DFT results

bare AlN(10-10), surface Al atom (bonded to 3 N, and to C of the adsorbate; 0.1 Å above the adsorbate-free surface's top heavy atom) beside reacted AlEt3 (split into C4H10Al (on Al and N) and C2H5 (on Al)), coverage 1.08 per nm²; r2SCAN+rVV10 (remark: other products may be lower); shortest bond length Al-N 1.88 Å; longest bond length Al-N 1.93 Å; bond length Al-C (to the adsorbate) 2.02 Å